{"formula": "K3NdIr2O9 (potassium neodymium iridium oxide)", "sg": "P63/mmc, No. 194", "xc": "r2SCAN meta-GGA", "ρ_calc [g/cm3]": 5.64}